DFT results

Compound	Space group	Method	Result
Sn2AsSe	P4/mmm	anisotropic Eliashberg theory in PBEsol	anisotropic Eliashberg Tc 8.4 K
ZrPdAl	P-62m, hexagonal	DFT (r2SCAN)	V/N 17.7 Å³ per atom
TiNb2MoN4	P-6m2, hexagonal	DFT (r2SCAN)	V/N 10.4 Å³ per atom
BaLaAu2Sb2	P-3m1, trigonal	DFT (PBEsol)	magnetic moment per atom 0.00 μ_B/atom